When O14P4RbRu2 [P-1] is calculated with r2SCAN, the largest spin moment within a sphere is 1.03 μB.

When HfO7Pu3 [Cmcm] is calculated with r2SCAN+U, the largest spin moment within a sphere is 4.43 μB and the best other order less best altermagnet is -4.2 meV per magnetic atom.

We ran r2SCAN on AgMnOS [P4/nmm] and found that its largest spin moment within a sphere is 3.61 μB.

When β-copper(II) pyrophosphate is calculated with r2SCAN, the largest spin moment within a sphere is 0.71 μB.

When Pt3Si4VY2 [P-4m2] is calculated with r2SCAN, the largest spin moment within a sphere is 1.85 μB.

When Al3PtTi12 [P4/mmm] is calculated with r2SCAN, the largest spin moment within a sphere is 0.31 μB and the best other order less best altermagnet is -0.5 meV per magnetic atom.

When CsF3Pd [Pm-3m] is calculated with r2SCAN, the largest spin moment within a sphere is 1.25 μB.

We ran r2SCAN on O6PSr3 [Cmc2_1] and found that its largest spin moment within a sphere is 0.44 μB and its best other order less best altermagnet is -9.6 meV per magnetic atom.

We ran r2SCAN on Sc4Hf3Zr2 [P3m1] and found that its largest spin moment within a sphere is 0.33 μB.

We ran r2SCAN on W3Fe [Cmmm] and found that its largest spin moment within a sphere is 2.63 μB.

We ran r2SCAN on MnIr3Zn2 [Cmmm] and found that its largest spin moment within a sphere is 3.34 μB.

When Ta3W2Fe [P4/mmm] is calculated with r2SCAN, the largest spin moment within a sphere is 1.75 μB.